crystal; case; theory; result
gaseous GeF2(OH)2; name: difluorodihydroxygermane; ωB97M-V//ωB97X-D3(BJ); "Ge(4s) character of the attached electron's orbital at the anion's equilibrium geometry 32 %; Ge(4p) character of the attached electron's orbital at the anion's equilibrium geometry 24 %; F(2p) character of the attached electron's orbital at the anion's equilibrium geometry 20 %; O(2p) character of the attached electron's orbital at the anion's equilibrium geometry 14 %; portion of the geometry-optimised anion's extra-electron orbital falling outside the shells occupied in the free atoms 6 %; root-mean-square orbital radius r_rms of the excess electron (relaxed anion) 1.8 Å"
gaseous GeOF2; name: difluorooxogermanium; ωB97M-V//ωB97X-D3(BJ); "Ge(4s) character of the attached electron's orbital at the anion's equilibrium geometry 33 %; Ge(4p) character of the attached electron's orbital at the anion's equilibrium geometry 23 %; O(2p) character of the attached electron's orbital at the anion's equilibrium geometry 20 %; F(2p) character of the attached electron's orbital at the anion's equilibrium geometry 16 %; portion of the geometry-optimised anion's extra-electron orbital falling outside the shells occupied in the free atoms 7 %; root-mean-square orbital radius r_rms of the excess electron (relaxed anion) 1.7 Å"